Task: estimate the r2SCAN meta-GGA result for AgBiO3 (C2/m).
Answer: mean distance from the Bi site to its 6 nearest neighbours 2.144 Å

Task: estimate the r2SCAN+rVV10 result for GaBi3SeTe5 (Pm).
Answer: mean distance from the Bi site to its 6 nearest neighbours 3.094 Å

Q: What does r2SCAN meta-GGA give for BiLa4AsSb2 (P2/m, monoclinic)?
A: The mean distance from the Bi site to its 6 nearest neighbours is 3.268 Å.